Simulation summary

| crystal | space group | case | theory | remark | E_f [eV atom⁻¹] | expt. |
|---|---|---|---|---|---|---|
| ordered AlSb₀.₅As₀.₅ | P4̄m2, tetragonal | - | DFT (LDA) | - | -0.30 | - |
| ordered Co₂Hf₀.₅Zr₀.₅Si₂ | Cmmm, orthorhombic | - | DFT (PBE) | doubtful: it includes the strain energy of another functional's geometry | -0.74 | - |
| PbSi | I-4m2 | - | DFT (PBE) | - | 0.56 | - |
| Ge1 Si3 Ta1 W1 | Amm2, orthorhombic | - | PW91 | - | -0.23 | - |
| SbNbBi2Cl2 | P3m1 | - | PBE+D3(BJ) | - | -0.31 | - |
| ordered ZnS₀.₅Se₀.₅ | P3m1, trigonal | - | PBEsol+D3(BJ) | - | -0.73 | - |
| ordered CsPbCl₁.₅I₁.₅ | Pmm2, orthorhombic | - | DFT (r2SCAN) | doubtful: it includes the strain energy of another functional's geometry | -1.50 | - |
| Ba2 O9 Sr1 Ti3 | Amm2, orthorhombic | - | DFT (r2SCAN) | - | -3.47 | - |
| ordered WS₁.₅Te₀.₅ | P6̄m2, hexagonal | P3m1 ordering, 15% unlike pairs | vdW-DF-cx | doubtful: it includes the strain energy of another functional's geometry | -0.69 | - |
| Bi2 Ge1 S2 Te2 | I4̄m2, tetragonal | - | DFT (PBE) | - | -0.08 | - |
| K2AuMnF6 | Fm-3m | - | LAK | doubtful: it includes the strain energy of another functional's geometry | -2.60 | - |
| La2 O6 W1 | Ccce, orthorhombic | - | DFT (r2SCAN) | doubtful: it includes the strain energy of another functional's geometry | -3.26 | La2 O6 W1 (phase not stated): formation enthalpy = -2807 kJ/mol |
| ordered Mg₁.₅Cd₀.₅Sn₀.₅Si₀.₅O₄ | R3m, rhombohedral | - | r²SCAN+D3(BJ)-ATM | - | -2.46 | - |
| Nb1 O6 Sn1 Sr2 | P4/mmm, tetragonal | - | DFT (PBEsol) | - | -2.58 | - |
| Sr3O2S | P-3m1 | - | WC | - | -2.52 | - |
| RbNaMgF4 | P4/mmm | - | DFT (LDA) | doubtful: it includes the strain energy of another functional's geometry | -3.03 | - |
| body-centered tetragonal ZnO | - | - | DFT (LDA) | - | -1.69 | ZnO (zincite, P63mc): formation enthalpy = -348.28 kJ/mol (298 K) |
| ordered Nb₀.₅Ta₀.₅Ti₃Si₄ | Pmm2, orthorhombic | - | DFT (r2SCAN) | - | -0.47 | - |
| Cs1 Lu1 O8 S2 | C2/m, monoclinic | - | DFT (PBE) | - | -2.14 | - |
| Co1 Rh1 | P6̄m2, hexagonal | - | DFT (PBE) | doubtful: it includes the strain energy of another functional's geometry | 0.07 | - |
| F1 Sb1 Sn1 | P6̄m2, hexagonal | - | WC | - | -0.80 | - |
| Ag1 H2 Li1 | R3̄m, rhombohedral | - | PET-MAD-S 1.6 (machine-learned potential) | - | -0.02 | - |
| Hf1 Mo1 S5 | Pm, monoclinic | - | DFT (PBEsol) | doubtful: it includes the strain energy of another functional's geometry | -0.60 | - |
| Pt1 Si2 Ti1 | Pmma, orthorhombic | - | DFT (LDA) | - | -0.66 | - |
| ordered WTaSe₃.₅Te₀.₅ | Pm, monoclinic | - | SCAN | doubtful: it includes the strain energy of another functional's geometry | -0.59 | - |
| Al2 O6 Sn1 Zn1 | P6̄m2, hexagonal | - | DFT (PBEsol) | - | -1.88 | - |
| Mg3 O2 S1 | P3̄m1, trigonal | - | WC | - | -2.20 | - |
| Li2MnAlF7 | Imma | - | PBE+U | - | -3.31 | - |
| Br5 K1 Sn2 | I4/mcm, tetragonal | - | DFT (PBEsol) | doubtful: it includes the strain energy of another functional's geometry | -1.17 | - |
| Hf3GeO8 | Pmmm | - | DFT (PBEsol) | - | -3.11 | - |
| GeSb2Se4 | R3m | - | DFT (LDA) | doubtful: it includes the strain energy of another functional's geometry | -0.18 | - |
| Al1 Ga1 In1 P3 | C222, orthorhombic | - | MACE-MPA-0+D3(BJ) (machine-learned potential) | - | -0.37 | - |